DFT results

Compound & Space group & Functional & Remark & Formation energy from the elements [eV per atom] \\
\hline
MgScPd4Sn2 & #166 & r²SCAN+SOC & doubtful: it includes the strain energy of another functional's geometry & -0.77 \\